PET-MAD-S 1.6 (machine-learned potential) predicts that rhombohedral ZrTaCSi (R3m) (at 9 gigapascals) has an atomic volume of 14.2 Å³/atom. GGA-PBE gives tetragonal RbYCr₂O₆ (P4/mmm) (AFM, alternating (100) planes) a theoretical energy band gap of 0.00 eV. GGA-PBEsol gives Fe2CoPd (P4/mmm) (-1.5% biaxial strain in the (001) plane) an electronic density of states near the Fermi level (within about 0.2 eV) of 0.771 states/eV per atom, a mean magnitude of the group velocity on the Fermi surface of 3.289 10⁵ m/s, a spin polarization near the Fermi level of -60.54 % and a largest atomic spin magnetic moment of 2.854 μB. GGA-PBE gives HfZrO4 (P21/m) (-1.5% biaxial strain in the (010) plane, other dimensions held) a theoretical energy band gap of 4.25 eV.